DFT results

r2SCAN run on amorphous InGaZnO4 (cooled at 3 K/ps), O atom (bonded to 2 Ga and 2 Zn; to 2 Ga and 1 Zn without the defect; 2.63 Å from the defect) at interstitial H (charge -1; as H on metal; nearest metals Zn at 1.5 Å, Ga at 2.5 Å, Ga at 2.7 Å, In at 2.9 Å and Ga at 3.0 Å) (remark: such values missed their lab check; a learned potential made the glass; usually not the lowest form at this charge; includes a lasting rearrangement of the glass) finished: nuclear quadrupole coupling constant C_Q of ¹⁷O = 2.54 MHz, quadrupolar asymmetry parameter ηQ = 0.69